| crystal | symmetry | theory | calculated energy band gap [eV] |
|---|---|---|---|
| YSiO3F | P-62c | r2SCAN | 6.1 |